With PBEsol ΔSCF on r2SCAN+rVV10 geometries, we obtain for a surface Hf atom (bonded to 5 O and F; 4.0 Å below the adsorbate-free surface's top heavy atom) beside reacted SiCl4 (split into Cl3Si (on O) and Cl (on Hf)) on amorphous HfO2 with 6.7 F atoms/nm² (coverage 0.84 per nm²) (remark: its lab check passed, but had no case like this; one small patch, and a learned potential made the glass; the surface is metastable, as it has a lower form; other products may be lower; less sure for a transition metal in a compound) a Hf 4f7/2 relative binding energy (substrate line set to zero) of 0.60 eV.